DFT results

SiMe3Cl adsorbed on α-cristobalite SiO2(101) with 4.9 F per nm², coverage 0.61 per nm², intact; r2SCAN+rVV10; nearest nonbonded approach of adsorbate Cl to surface Si: 3.59 angstrom; largest change in Si–Cl bond distance upon adsorption: 0.015 angstrom
clean Si-Co-Si trilayer-terminated CoSi2(111) with adsorbed SiH3Cl, adsorbed as the whole molecule, 0.91 per square nanometre; r2SCAN+rVV10 (remark: at best metastable, as a reacted form is lower in r2SCAN+rVV10); nearest nonbonded approach of adsorbate Cl to surface Si: 3.74 angstrom; largest change in Si–Cl bond distance upon adsorption: 0.006 angstrom; largest change in Si–H bond distance upon adsorption: 0.002 angstrom